| Formula | Case | Method | Remark | Result |
|---|---|---|---|---|
| bond-breaking step HCOOH* → HCOO* + hydrogen adatom on molybdenum (110) with a preadsorbed (CH3)3CN density of 2.9 nm⁻² | lateral cell area: 1.75 nm² | RPBE//rev-vdW-DF2 | not checked against measurements | ΔE of reaction with adsorbates at infinite separation -1.31 eV |
| MoO2Br2_ads + Si_ads → MoO2Br_ads + SiBr_ads on the tetragonal MoSi2(110) surface terminated by both Mo and Si | - | RPBE//rev-vdW-DF2 | this method puts whole depositions too far uphill | ΔE of reaction with adsorbates at infinite separation 0.37 eV |
| amorphous SiO2 with 4.1 OH per nm² | etch step (*O)3SiF + HF(g) + NH3(g) → (*O)2SiF2 + *OH + NH3(g) (HF breaking the Si-O back bond, with NH3 as the proton's relay), at a site where one Si atom starts bonded to F at 1.59, O at 1.60, O at 1.63, O at 1.63 Å, 1.45 nm² cell | ωB97M-V//r²SCAN+rVV10 | not checked against measurements; one patch of a glass that a learned potential made; one site of one small amorphous model; the reference surface relaxed to a lower form; the surface is metastable, as it has a lower form | ΔE (separated reactants → separated products) -1.01 eV; E_rxn at the best site found, isolated reactants to isolated products -1.61 eV; ΔE_rxn (separated reactants → adsorbed products, before desorption) -1.71 eV |
| Al(N(CH3)2)2Cl* → Al(N(CH3)2)Cl* + N(CH3)2* on the Al-terminated NiAl(100) surface | - | r²SCAN+rVV10//rev-vdW-DF2 | this method puts whole depositions too far uphill | ΔE of reaction with adsorbates at infinite separation 0.07 eV |
| the reaction Ti(C6H6)2* → Ti(cyclo[CCHCHCHCHCH])(C6H6)* + H* on N/Ti-terminated TiN(100) | - | optB88-vdW//rev-vdW-DF2 | this method puts whole depositions too far uphill | ΔE of reaction with adsorbates at infinite separation -0.15 eV |
| amorphous Si3N4 with 4.3 NH2 and 4.3 NH per nm² | etch step (*N)3Si(NH2) + HF(g) + HF(g) → (*N)3SiF + HF(g) + NH3(g) (HF replacing NH2, with a second HF as the proton's relay), at the Si that starts bonded to N at 1.72, N at 1.75, N at 1.77 and N at 1.77 Å, whose 1.72 Å bond breaks, 1.16 nm² cell | rev-vdW-DF2//r²SCAN+rVV10 | not checked against measurements; its edge-sharing tetrahedra may be unusually reactive; one patch of a glass that a learned potential made; one site of one small amorphous model; the surface is metastable, as it has a lower form | ΔE_rxn with reactants and products at infinite separation -0.98 eV; ΔE (separated reactants → adsorbed products) -1.86 eV; energy cost of releasing both volatile products from the surface into the gas phase 0.88 eV |
| amorphous GeO2 | reaction Ge-O + NH3 → Ge-NH2 + H-O of one molecule with one Ge-O bond, at one 1.77 Å bond picked for a low transition state, with the attacked Ge bonded to 4 O, and the leaving O to 2 Ge at an angle of 114° to the bond | PBE0-D3(BJ) on r²SCAN+rVV10 geometries | the same calculation in r2SCAN+rVV10 missed its lab check on reaction energies; a learned potential made the glass | ΔE_rxn (vs. free molecule + empty glass, negative = favourable) -0.65 eV |
| elementary step CHCHCCHCHCHCCO* + * → CHCHCCHCHCHC* + CO* on Rh(100) | - | optB88-vdW//rev-vdW-DF2 | not checked against measurements | ΔE of reaction with adsorbates at infinite separation -0.62 eV |
| Si(110) surface with each topmost Si atom bonded to one H atom | etch step (*Si)(*SiH)2Si• + Br2(g) → (*Si)(*SiH)2SiBr + Br(g) (the dangling bond taking Br from Br2), 1.25 nm² slab model | HSE06-D3(BJ)//r²SCAN+rVV10 with a CCSD(T) cluster correction | not checked against measurements; without the halogen atom's spin-orbit coupling | ΔE_rxn with reactants and products at infinite separation -1.63 eV; ΔE (separated reactants → adsorbed products) -1.90 eV |
| CHNH* → CNH* + H* over the clean Al-terminated D023-ZrAl3(110) surface | - | optB88-vdW//rev-vdW-DF2 | not checked against measurements | ΔE of reaction with adsorbates at infinite separation 0.74 eV |
| AlH(CH3)2(ad) → Al(CH3)2(ad) + H(ad) on Al/Sc-terminated Al3Sc(111) precovered with N(CH3)2 at 4.3 × 10¹⁴ cm⁻² | lateral cell area: 1.16 nm² | RPBE//rev-vdW-DF2 | this method puts whole depositions too far uphill | ΔE of reaction with adsorbates at infinite separation 0.07 eV |
| uncovered Ir(111) surface | reaction Mo(CO)6 → Mo(CO)5* + CO* (dissociative adsorption), lateral cell area of 1.02 nm² | RPBE//r²SCAN+rVV10 | not checked against measurements | reaction energy for the lowest-energy site found, from separated reactants to product -1.12 eV |
| reaction HfHCpCl* → HfHCl* + (Cp)* on Hf/N-terminated HfN(100) | - | rev-vdW-DF2 | this method puts whole depositions too far uphill | ΔE of reaction with adsorbates at infinite separation 0.89 eV |
| monoclinic HfO2(-111) with hydroxyl coverages of 2.3 OH/nm² (terminal) and 2.3 OH/nm² (bridging) | reaction O-H* + MoF6 → O-MoF5* + HF (first ligand exchange), lateral cell area of 1.31 nm² | r²SCAN+rVV10 | not checked against measurements; a surface atom is also pulled from its site; other bonds change too | energy of the separated products relative to the separated reactants -2.73 eV |
| hydroxylated rutile SnO2(110) with 4.7 terminal OH and 4.7 bridging OH per nm² | reaction O-SnMe3* + H2O → O-SnMe2(OH)* + CH4 (co-reactant's ligand exchange; following O-H* + SnMe4 → O-SnMe3* + CH4; the grafted Sn is bonded to one O of the surface), lateral cell area of 1.29 nm² | rev-vdW-DF2//r²SCAN+rVV10 | not checked against measurements; other bonds change too; sensitive to the slab's thickness | energy of the separated products relative to the separated reactants -0.92 eV; ΔE_rxn from the separated reactants to the adsorbed products, prior to desorption -1.10 eV; desorption energy E_des (gaseous product) 0.18 eV |
| InP (001) (2x4 mixed-dimer reconstruction, otherwise clean) | reaction C(CH3)3* → H* + CH2C(CH3)2(g) (β-hydride elimination; the group's β H atom goes to a surface P atom that is bonded to its site) at the two atoms of one dimer (In-C(CH3)3 and bare P), lateral cell area of 2.77 nm² | HSE06-D3(BJ)//r²SCAN+rVV10 | not checked against measurements | reaction energy to the separated products 0.59 eV; reaction energy to the adsorbed products, before desorption -0.15 eV; desorption energy E_des (gaseous product) 0.75 eV |
| surface reaction C2H6(a) → C2H5(a) + H(a) on the Si termination of HfSi(210) (unit cell axes b < c < a) | - | RPBE//rev-vdW-DF2 | not checked against measurements | ΔE of reaction with adsorbates at infinite separation 0.87 eV |
| vitreous InGaZnO4 | reaction Ga-O + NH3 → Ga-NH2 + H-O of one molecule with one Ga-O bond, single site picked for low TS energy, d(Ga–O) = 1.91 Å, attacked Ga coordination 5 O, leaving O coordination 2 Ga + 1 In, angles to the bond at that O = 104°, 105° | r²SCAN on r²SCAN+rVV10 geometries | the same calculation in r2SCAN+rVV10 missed its lab check on reaction energies; a learned potential made the glass; other bonds change too; the search is unsure in glasses with a metal | ΔE_rxn (vs. free molecule + empty glass, negative = favourable) 0.47 eV |
| bond-breaking step HCOOH* → COOH* + hydrogen adatom on ruthenium (10-15) with a preadsorbed CO density of 8.9 nm⁻² | lateral cell area: 1.35 nm² | RPBE//rev-vdW-DF2 | not checked against measurements; the layer rearranges into a higher form than its reference, and a lower one may exist; the search may have missed a lower arrangement of the layer | ΔE of reaction with adsorbates at infinite separation -0.10 eV |
| reaction H2* + Br* → HBr* + H* on Si/Ti-terminated C54-TiSi2(131) (axes a < b < c) | - | RPBE//rev-vdW-DF2 | not checked against measurements | ΔE of reaction with adsorbates at infinite separation 1.55 eV |
| amorphous SiOCN with 11% H (modelled as Si40O40N18C10H14) | reaction Si-O + HCl → Si-Cl + H-O of one molecule with one Si-O bond, at one 1.66 Å bond picked as typical, with the attacked Si bonded to 2 O, 1 N and 1 C, and the leaving O to 2 Si at an angle of 120° to the bond | PBE0-D3(BJ) on r²SCAN+rVV10 geometries | the same calculation in r2SCAN+rVV10 missed its lab check on reaction energies; the glass is a bond-switching model | ΔE_rxn (vs. free molecule + empty glass, negative = favourable) 1.96 eV |
| decomposition of adsorbed SiH4 to adsorbed SiH3 and adsorbed H on silicon-terminated Mo3Si(110) with 17.7 preadsorbed silicon atoms per square nanometer | lateral cell area: 1.35 nm² | RPBE//rev-vdW-DF2 | not checked against measurements; the surface itself rearranges; the layer rearranges into a lower form than its reference; the search may have missed a lower arrangement of the layer | ΔE of reaction with adsorbates at infinite separation -0.65 eV |
| the reaction Si3H8* → SiH3SiH2SiH2* + H* on Ni/Si-terminated NiSi(111) precovered with 1.7 CH2CHCH2 per nm² | 1.16 nm² cell | r²SCAN+rVV10//rev-vdW-DF2 | not checked against measurements | ΔE of reaction with adsorbates at infinite separation -1.43 eV |
| the reaction TaBr* → Ta* + Br* on Al-terminated Al3Ta(110) precovered with 6.5 Al per nm² | 1.4 nm² cell | RPBE//rev-vdW-DF2 | this method puts whole depositions too far uphill; an adsorbed state may be short-lived | ΔE of reaction with adsorbates at infinite separation 0.90 eV |
| hydrogen-terminated diamond(100) (2×1), a single H on every dimer atom | etch step (*C)2(*CH)CH + F(g) → (*C)2(*CH)C• + HF(g) (F• taking H), A = 1.01 nm² per surface cell | HSE06-D3(BJ)//r²SCAN+rVV10 | not checked against measurements | ΔE (separated reactants → separated products) -1.30 eV |
| 3C-SiC(001)-2×1 with H on all other surface sites | reaction SiH2(g) → SiH2* (addition to dangling bonds; the Si atom bridges the two sites) at the two atoms of one dimer (bare Si and bare Si), lateral cell area of 1.52 nm² | HSE06-D3(BJ)//r²SCAN+rVV10 | not checked against measurements; a structure isn't fully relaxed; other bonds change too; the product isn't quite the equation's | energy of reaction, from isolated reactants to product -4.34 eV |
| zinc-blende ZnS(110), with one H2S for each top Zn, a third of them split into SH and H | etch step *Zn + *SH + HF(g) + H2O(g) → *Zn-F + H2O(g) + H2S(g) (HF turning SH into H2S, with H2O as the proton's relay), 1.22 nm² cell | ωB97M-V//r²SCAN+rVV10 | not checked against measurements; the product is barely a minimum; the reference surface relaxed to a lower form | ΔE_rxn (separated reactants → adsorbed products, before desorption) 0.20 eV |
| uncovered Ta(110) surface | reaction Co(C5H5)(CO)* → Co(C5H5)* + CO* (further dissociation; following CoCp(CO)2 → Co(C5H5)(CO)* + CO*; the grafted Co is bonded to four Ta of the surface), lateral cell area of 1.23 nm² | RPBE//r²SCAN+rVV10 | not checked against measurements | ΔE_rxn -0.19 eV |
| the reaction Si2Cl6* → 2 SiCl3* on Co/Si-terminated CoSi2(110) | - | optB88-vdW//rev-vdW-DF2 | not checked against measurements | ΔE of reaction with adsorbates at infinite separation -1.42 eV |
| clean GaN (10-10) | reaction Zn(C2H5)2(g) → ZnC2H5* + C2H5* (dissociative adsorption; ZnC2H5 goes to the N atom and C2H5 to the Ga atom) at two top atoms that face each other across a trough (bare Ga and bare N), lateral cell area of 1.32 nm² | r²SCAN+rVV10 | not checked against measurements | energy of reaction, from isolated reactants to product -2.28 eV |
| organosilicate glass (SiCOH) with one methyl group to each Si (modelled as Si22C22O33H66) | reaction Si-O + CH3OH → Si-OCH3 + H-O of one molecule with one Si-O bond, at one 1.63 Å bond picked for a low product, with the attacked Si bonded to 4 O, and the leaving O to 2 Si at an angle of 128° to the bond | r²SCAN+rVV10 | this method missed its lab check on reaction energies; the glass is a bond-switching model | ΔE_rxn (vs. free molecule + empty glass, negative = favourable) -0.46 eV |
| vitreous HfAl2O5 | reaction Hf-O + NH3 → Hf-NH2 + H-O of one molecule with one Hf-O bond, site: one bond selected for low TS energy, length: 3.89 Å, attacked Hf neighbours: 6 O, leaving O neighbours: 1 Al + 2 Hf, angles to the bond at O: 64°, 67°, 134° | r²SCAN on r²SCAN+rVV10 geometries | the same calculation in r2SCAN+rVV10 missed its lab check on reaction energies; a learned potential made the glass; other bonds change too; the search is unsure in glasses with a metal; the attacked bond doesn't fully break; counted from a lower form of the glass | ΔE_rxn (vs. free molecule + empty glass, negative = favourable) -0.10 eV |